First-principles data

Compound	System	Functional	Shortest Sb-H distance (center to ligand) [Å]	Longest Sb-H distance (center to ligand) [Å]	Sb-N distance [Å]	H-Sb-H angle [degrees]	Smallest H-Sb-N angle [degrees]	Largest H-Sb-N angle [degrees]
gaseous SbH2(NH2)	name: amidodihydridoantimony	ωB97X-D3(BJ)	1.702	1.714	2.027	91	94	99